Simulation summary

| Compound | Space group | Method | Atomic volume [Å^3/atom] |
|---|---|---|---|
| CoCu$_2$ | I4/mmm | PBEsol | 11.0 |
| Na$_2$ZnSnSe$_4$ | I-42m | SevenNet-0 (machine-learned potential) | 25.2 |